Computed values

We ran SevenNet-l3i5 (machine-learned potential) on As2BaHf (P63/mmc, #194) and found that its E_f is -1.06 eV/atom.